Calculated properties

| crystal | symmetry | system | theory | remark | result |
|---|---|---|---|---|---|
| IrSi | Pnma | Li migration by the vacancy mechanism, on Si's site, paired with a vacancy of Si, axes b < a < c | r2SCAN | - | Bader charge of Li (in the lowest state) 0.85 e; magnetic moment of Li (in the lowest state) 0 μB; relaxation volume (in the lowest state) -3.5 Å³; shortest Li-Ir distance (in the lowest state) 2.53 Å; shortest Li-Si distance (in the lowest state) 2.59 Å |
| Ti3SiC2 (titanium silicon carbide) | P63/mmc | vacancy-mediated lithium diffusion, on Si's site, paired with a vacancy of Si | r2SCAN | - | Bader charge of Li (at the transition state) 0.81 e; magnetic moment of Li (at the transition state) 0 μB; relaxation volume (at the transition state) 4.3 Å³; shortest Li-Si distance (at the transition state) 2.40 Å; shortest Li-Ti distance (at the transition state) 2.52 Å |
| Ni2Si (dinickel silicide) | Pnma | lithium dopant on a nickel site, the lowest of the inequivalent sites | r2SCAN | - | Bader charge of Li 0.83 e; magnetic moment of Li 0 μB; relaxation volume 1.5 Å³; shortest Li-Ni distance 2.43 Å; shortest Li-Si distance 2.44 Å |
| MgO | Fm-3m | F on O's site next to Li on Mg's site, charge 0, atom: Li with 5 O at 2.00 to 2.16 Å and 1 F at 2.34 Å, part of the defect | r2SCAN | - | Bader charge of Li (ground state) 0.86 e |
| Li on Nb's site in amorphous NbN | - | mean over sites | r2SCAN | a learned potential made the glass | Bader charge of Li 0.88 e; Bader volume of Li 3.0 Å³; magnetic moment of Li 0 μB; distance from Li to its nearest atom 2.08 Å |
| wurtzite GaN | P63mc | Mg on Ga's site next to interstitial Li, charge 0, atom: Li with 3 N at 1.94 to 2.00 Å, 1 Mg at 2.30 Å and 5 Ga at 2.32 to 2.46 Å, part of the defect | r2SCAN | - | Bader charge of Li (ground state) 0.81 e |